DFT results

formula & symmetry & case & method & remark & result & lab value \\
\hline
B1 SiC & - & - & r2SCAN meta-GGA & - & formation energy 0.52 eV/atom & SiC (phase not stated): formation enthalpy = -0.338 eV/atom (298 K) \\
MnRuGa2 & P4/mmm & - & MS2 & - & net magnetic moment 0.69 μB/atom & - \\
MgAl & P2/m, #10 & +0.5% uniaxial strain along [001] & DFT (PBEsol) & - & volume 19.3 Å³/atom & - \\
θ-Ni2Si & P63/mmc & - & DFT (PBE) & - & density 7.308 g/cm³; mean distance to the nearest neighbour 2.337 Å; lattice constant a 3.913 Å; lattice constant c 4.986 Å; mean distance from the Ni site to its first shell of neighbours 2.513 Å & density = 7.91 g/cm³ (θ, hexagonal, high-temperature), a = 3.797, c = 4.898 Å (NiAs type, high-temperature phase, above 1214 C) \\
NbSiC$_2$ & P6$_3$mc, #186 & - & SevenNet-l3i5 (machine-learned potential) & - & shear modulus (Hill average) 59.41 GPa; Young's modulus (Hill average) 160.5 GPa; elastic constant C11 292.0 GPa; elastic constant C12 117.6 GPa; elastic constant C13 122.3 GPa; elastic constant C33 301.6 GPa & - \\
CrNiHgZn & P4mm, #99 & at 8 GPa & SevenNet-l3i5 (machine-learned potential) & - & volume 14.0 Å³/atom & - \\
InCl & Cmcm, #63 & - & rev-vdW-DF2 & - & elastic Debye temperature 141.1 K & - \\
Sn$_2$O$_3$ & P2$_1$/c, #14 & - & DFT (PBEsol) & - & volume 13.9 Å³/atom & - \\
CaHgPbSe$_3$ & P$\bar{6}$, #174 & - & DFT (PBE) & - & volume 36.6 Å³/atom & - \\
GeBi$_2$Te$_4$ & - & two-dimensional structure & PBEsol+SOC & - & calculated band gap 0.48 eV & - \\
BiSbS3 & - & sheet & DFT (PBEsol) & doubtful & electron affinity 5.32 eV & - \\
Al$_7$N$_2$P$_3$As$_2$ & Cm, #8 & - & GFN1-xTB (tight binding) & - & shear modulus (Hill average) 33.62 GPa; Young's modulus (Hill average) 86.96 GPa & - \\
Pb2HfTiO6 & Pmm2 & - & DFT (PBE) & - & volume 13.9 Å³/atom & - \\
RhAuCd$_4$ & I422, #97 & - & DFT (PBE) & doubtful: the k-mesh, or the interpolation on it, may be too coarse & density of states within about 0.2 eV of the Fermi level 0.221 states/eV per atom & - \\
La$_2$MnO$_4$ & P4$_2$/ncm, #138 & - & r2SCAN meta-GGA & - & largest spin moment on one atom 4.390 μB & - \\
La2AlTaO7 & Cmmm & - & DFT (PBEsol) & - & formation energy -2.85 eV/atom & - \\
PtPdSi & F$\bar{4}$3m, #216 & - & PET-OMat-S (machine-learned potential) & - & lowest optical phonon at the zone centre (negative if imaginary) 169.7 cm⁻¹ & - \\
SnGe & C2/m, #12 & - & PET-OMAD-S (machine-learned potential) & - & volume 22.5 Å³/atom & - \\
ZnSiN$_2$ & R3m, #160 & - & PBE+D3(BJ) & - & elastic constant C13 91.68 GPa; elastic constant C33 369.6 GPa; elastic constant C44 75.03 GPa & - \\
trigonal Ge$_2$Sb$_2$Te$_5$ & - & -2.4% biaxial strain in the (0001) plane & HSE06@PBE & - & calculated band gap 0.43 eV & unstrained Ge2Sb2Te5 (hexagonal, P-3m1): optical gap = 0.5 eV \\
Ba$_2$TiRuO$_6$ & Fm$\bar{3}$m, #225 & - & PBE+rVV10L & - & volume 12.9 Å³/atom & - \\
CdZnSSe & P3m1, #156 & +3.6% uniaxial strain along [0001] & PET-OMAD-S (machine-learned potential) & - & energy relative to the unstrained cell 8.607 meV/atom; uniaxial stress, positive in tension 3.383 GPa & - \\
Pb6S5Se & P-3m1 & +4.5% biaxial strain in the (0001) plane & DFT (PBE) & - & energy relative to the unstrained cell 24.96 meV/atom; mean in-plane stress, positive in tension 3.132 GPa & - \\
SnSe & - & two-dimensional structure & HSE06@PBE & - & ionization energy 4.49 eV & - \\
In$_2$PSb & P$\bar{4}$m2, #115 & P-4m2 order with 50% unlike pairs & HSE06+D3(BJ) & doubtful: it includes the strain energy of another functional's geometry & energy relative to the Pmm2 order -0.119 meV/atom & - \\
In$_3$GaPAs$_3$ & Pmm2, #25 & - & DFT (PBEsol) & - & volume 26.0 Å³/atom & - \\
Sr3Ga3Si2TaO14 & P321 & - & DFT (PBEsol) & - & formation energy -2.74 eV/atom & - \\
wurtzite ZnO & P63mc & +5.4% shear strain between [1-100] and [0001] & DFT (PBE) & - & mean distance to the nearest neighbour 2.002 Å; shortest distance from Zn to its first shell of neighbours 2.001 Å; longest distance from Zn to its first shell of neighbours 2.013 Å & - \\
Y4AlGaN6 & Cm & - & HSE03 & - & calculated band gap 2.61 eV & - \\
InGaAs$_2$ & Pmm2, #25 & - & r2SCAN meta-GGA & - & density 5.438 g/cm³; mean distance to the nearest neighbour 2.518 Å & - \\
TiV$_2$ & Fd$\bar{3}$m, #227 & - & TPSS & - & density of states within about 0.2 eV of the Fermi level 2.641 states/eV per atom & - \\
Ca$_3$Zr$_3$Sn$_2$C$_2$ & P$\bar{4}$m2, #115 & - & DFT (PBE) & - & calculated band gap 0.00 eV & - \\